Calculated properties

amorphous oxide of Ga and Zn in the atomic ratio 1:2, O atom (bonded to 3 Ga; 2.88 Å from the defect) at an O vacancy (charge 0; the missing O was bonded to 1 Ga and 3 Zn; nearest metals Ga at 1.4 Å, Zn at 2.0 Å, Zn at 2.4 Å, Zn at 2.5 Å and Ga at 3.4 Å) by r²SCAN (remark: such values missed their lab check; a learned potential made the glass; includes a lasting rearrangement of the glass) -> quadrupole coupling C_Q of ¹⁷O 5.44 MHz, field-gradient asymmetry η 0.26
non-crystalline In–Ga–Zn oxide with [In]:[Ga]:[Zn] = 1:3:2, O atom (bonded to 1 In and 2 Ga at 1.85 to 2.17 Å), defect-free quenched configuration #6 by r²SCAN with semicore states (remark: such values missed their lab check; a learned potential made the glass) -> quadrupole coupling C_Q of ¹⁷O 4.91 MHz
non-crystalline In–Ga–Zn oxide with [In]:[Ga]:[Zn] = 1:1:4, O atom (bonded to 1 In, 1 Ga and 2 Zn at 1.87 to 2.14 Å) (the higher in coupling of 2 such), defect-free quenched configuration #5 by r²SCAN with semicore states (remark: such values missed their lab check; a learned potential made the glass) -> quadrupole coupling C_Q of ¹⁷O 2.98 MHz
amorphous In-Ga oxide (In:Ga = 3:1), O atom (bonded to 3 In; 3.68 Å from the defect) at an O vacancy (charge +2; the missing O was bonded to 4 In; nearest metals In at 2.2 Å, In at 2.4 Å, In at 2.7 Å, In at 2.7 Å and In at 3.3 Å) by HSE06 on r²SCAN geometries (remark: such values missed their lab check; a learned potential made the glass; includes a lasting rearrangement of the glass) -> quadrupole coupling C_Q of ¹⁷O 6.31 MHz
glassy In2O3, O atom (bonded to 3 In; 3.47 Å from the defect) at interstitial H (charge -1; as a hydroxyl; nearest metals In at 2.6 Å, In at 2.7 Å, In at 2.9 Å, In at 3.2 Å and In at 3.2 Å) by LAK on r²SCAN geometries (remark: such values missed their lab check; a learned potential made the glass; metals trap two of the electrons, and in HSE06 such forms are almost never as stable as charge +1; includes a lasting rearrangement of the glass) -> quadrupole coupling C_Q of ¹⁷O 3.82 MHz
amorphous In-Ga oxide (In:Ga = 1:2), O atom (bonded to 2 In and 2 Ga; to 2 In and 1 Ga without the defect; 2.59 Å from the defect) at an O vacancy with one H 3.6 Å away (charge -1; as H on metal; the missing O was bonded to 1 In and 2 Ga; the metals nearest to the vacant site are In at 1.5 Å, Ga at 1.7 Å, In at 2.5 Å, Ga at 3.0 Å and Ga at 3.3 Å) by HSE06 on r²SCAN geometries (remark: such values missed their lab check; a learned potential made the glass; metals trap two of the electrons, and in HSE06 such forms are almost never as stable as charge +1; the sign means little, as η is near 1) -> quadrupole coupling C_Q of ¹⁷O 1.51 MHz
amorphous oxide of In and Ga in the atomic ratio 1:1, O atom (bonded to 2 In and 1 Ga at 1.84 to 2.18 Å), defect-free quenched configuration #5 by LAK on r²SCAN geometries (remark: such values missed their lab check; a learned potential made the glass) -> quadrupole coupling C_Q of ¹⁷O 6.05 MHz
amorphous oxide of In and Zn in the atomic ratio 1:1, O atom (bonded to 1 In and 2 Zn; 3.85 Å from the defect) at an O vacancy with one H 3.6 Å away (charge -1; as H on metal; the missing O was bonded to 1 In and 3 Zn; the metals nearest to the vacant site are In at 2.0 Å, Zn at 2.1 Å, In at 2.4 Å, In at 2.6 Å and Zn at 3.1 Å) by HSE06 on r²SCAN geometries (remark: such values missed their lab check; a learned potential made the glass; it may ionize in a larger cell; metals trap two of the electrons, and in HSE06 such forms are almost never as stable as charge +1) -> quadrupole coupling C_Q of ¹⁷O 2.29 MHz
a-InGaZnO4 model prepared by cooling at 3 K/ps, O atom (bonded to 2 In and 2 Zn at 2.02 to 2.12 Å), defect-free quenched configuration #6 by LAK on r²SCAN geometries (remark: such values missed their lab check; a learned potential made the glass) -> quadrupole coupling C_Q of ¹⁷O 2.70 MHz
amorphous oxide of In and Zn in the atomic ratio 1:5, O atom (bonded to 4 Zn; 3.36 Å from the defect) at an O vacancy with one H 2.2 Å away (charge -1; as H on metal; the missing O was bonded to 4 Zn; the metals nearest to the vacant site are Zn at 1.6 Å, Zn at 1.6 Å, Zn at 1.9 Å, Zn at 2.3 Å and Zn at 3.4 Å) by LAK on r²SCAN geometries (remark: such values missed their lab check; a learned potential made the glass; it may ionize in a larger cell; metals trap two of the electrons, and in HSE06 such forms are almost never as stable as charge +1) -> quadrupole coupling C_Q of ¹⁷O -1.59 MHz
amorphous oxide of Ga and Zn in the atomic ratio 1:5, O atom (bonded to 1 Ga and 3 Zn at 1.82 to 2.13 Å), defect-free quenched configuration #3 by LAK on r²SCAN geometries (remark: such values missed their lab check; a learned potential made the glass) -> quadrupole coupling C_Q of ¹⁷O -1.60 MHz
amorphous oxide of In and Zn in the atomic ratio 1:2, O atom (bonded to 1 In and 3 Zn; 3.33 Å from the defect) at an O vacancy holding one H (charge +1; as H on metal; the missing O was bonded to 2 In and 1 Zn; nearest metals Zn at 1.8 Å, In at 2.0 Å, In at 2.3 Å, In at 3.2 Å and Zn at 3.5 Å) by HSE06 on r²SCAN geometries (remark: such values missed their lab check; a learned potential made the glass) -> quadrupole coupling C_Q of ¹⁷O -3.97 MHz
non-crystalline In–Ga–Zn oxide with [In]:[Ga]:[Zn] = 1:1:2, O atom (bonded to 2 Ga and 1 Zn; 3.19 Å from the defect) at an O vacancy holding one H (charge +1; as H on metal; the missing O was bonded to 2 Ga and 1 Zn; nearest metals Ga at 1.7 Å, Zn at 2.1 Å, Ga at 2.4 Å, Zn at 3.5 Å and Zn at 3.6 Å) by HSE06 on r²SCAN geometries (remark: such values missed their lab check; a learned potential made the glass) -> quadrupole coupling C_Q of ¹⁷O 5.66 MHz
non-crystalline In–Ga–Zn oxide with [In]:[Ga]:[Zn] = 5:1:6, O atom (bonded to 1 In and 3 Zn at 1.90 to 2.38 Å), defect-free quenched configuration #7 by LAK on r²SCAN geometries (remark: such values missed their lab check; a learned potential made the glass) -> quadrupole coupling C_Q of ¹⁷O -2.54 MHz
amorphous oxide of In and Ga in the atomic ratio 2:1, O atom (bonded to 3 In at 2.05 to 2.17 Å), defect-free quenched configuration #6 by LAK on r²SCAN geometries (remark: such values missed their lab check; a learned potential made the glass) -> quadrupole coupling C_Q of ¹⁷O 3.30 MHz
amorphous oxide of In and Ga in the atomic ratio 1:5, O atom (bonded to 1 In and 2 Ga; 2.98 Å from the defect) at an O vacancy holding one H (charge +1; as H on metal; the missing O was bonded to 4 Ga; nearest metals Ga at 1.9 Å, Ga at 2.1 Å, Ga at 2.5 Å, Ga at 2.7 Å and Ga at 3.0 Å) by r²SCAN (remark: such values missed their lab check; a learned potential made the glass; the structure isn't a minimum in HSE06; includes a lasting rearrangement of the glass) -> quadrupole coupling C_Q of ¹⁷O 6.74 MHz, field-gradient asymmetry η 0.44
non-crystalline In–Ga–Zn oxide with [In]:[Ga]:[Zn] = 1:4:1, O atom (bonded to 3 Ga and 1 Zn at 1.85 to 2.24 Å), defect-free quenched configuration #6 by r²SCAN with semicore states (remark: such values missed their lab check; a learned potential made the glass) -> quadrupole coupling C_Q of ¹⁷O -4.43 MHz
amorphous In-Ga-Zn oxide (In:Ga:Zn = 2:1:2), O atom (bonded to 2 In, 1 Ga and 1 Zn; to 2 In and 1 Ga without the defect; 2.94 Å from the defect) at an O vacancy holding two H (charge 0; as two H on metals; the missing O was bonded to 1 In, 1 Ga and 1 Zn; nearest metals Ga at 1.7 Å, Zn at 2.1 Å, In at 2.2 Å, Zn at 3.4 Å and Ga at 3.5 Å) by r²SCAN (remark: such values missed their lab check; a learned potential made the glass) -> quadrupole coupling C_Q of ¹⁷O -2.99 MHz, field-gradient asymmetry η 0.42
amorphous Ga2O3, O atom (bonded to 3 Ga at 1.90 to 1.98 Å), defect-free, quenched sample 8 by r²SCAN with semicore states (remark: such values missed their lab check; a learned potential made the glass) -> quadrupole coupling C_Q of ¹⁷O 5.53 MHz
non-crystalline In–Ga–Zn oxide with [In]:[Ga]:[Zn] = 3:2:1, O atom (bonded to 3 In and 1 Ga; 2.83 Å from the defect) at an O vacancy holding one H (charge +1; as H on metal; the missing O was bonded to 2 In and 1 Ga; nearest metals Ga at 1.8 Å, In at 2.2 Å, In at 2.3 Å, In at 3.6 Å and Ga at 3.7 Å) by LAK on r²SCAN geometries (remark: such values missed their lab check; a learned potential made the glass) -> quadrupole coupling C_Q of ¹⁷O -2.39 MHz
non-crystalline In–Ga–Zn oxide with [In]:[Ga]:[Zn] = 10:1:1, O atom (bonded to 2 In, 1 Ga and 1 Zn at 1.89 to 2.42 Å), defect-free quenched configuration #6 by LAK on r²SCAN geometries (remark: such values missed their lab check; a learned potential made the glass) -> quadrupole coupling C_Q of ¹⁷O 3.82 MHz
non-crystalline In–Ga–Zn oxide with [In]:[Ga]:[Zn] = 4:1:1, O atom (bonded to 2 In and 1 Ga; 2.71 Å from the defect) at an O vacancy holding two H (charge +2; as one H on metal and a hydroxyl; the missing O was bonded to 4 In; nearest metals In at 2.1 Å, In at 2.3 Å, In at 2.5 Å, In at 2.6 Å and Ga at 3.3 Å) by r²SCAN (remark: such values missed their lab check; a learned potential made the glass) -> quadrupole coupling C_Q of ¹⁷O 4.85 MHz, field-gradient asymmetry η 0.37
amorphous oxide of Ga and Zn in the atomic ratio 1:1, O atom (bonded to 1 Ga and 2 Zn; 3.59 Å from the defect) at an O vacancy with one H 2.8 Å away (charge -1; as H on metal; the missing O was bonded to 2 Ga and 1 Zn; the metals nearest to the vacant site are Ga at 1.5 Å, Zn at 1.9 Å, Ga at 2.1 Å, Zn at 3.3 Å and Ga at 3.4 Å) by r²SCAN (remark: such values missed their lab check; a learned potential made the glass; metals trap two of the electrons) -> quadrupole coupling C_Q of ¹⁷O 5.22 MHz, field-gradient asymmetry η 0.54
amorphous oxide of In and Zn in the atomic ratio 5:1, O atom (bonded to 3 In and 1 Zn; 3.19 Å from the defect) at an O vacancy holding one H (charge +1; as H on metal; the missing O was bonded to 3 In; nearest metals In at 2.1 Å, In at 2.3 Å, In at 2.4 Å, Zn at 3.1 Å and In at 3.8 Å) by LAK on r²SCAN geometries (remark: such values missed their lab check; a learned potential made the glass; the sign means little, as η is near 1) -> quadrupole coupling C_Q of ¹⁷O 0.98 MHz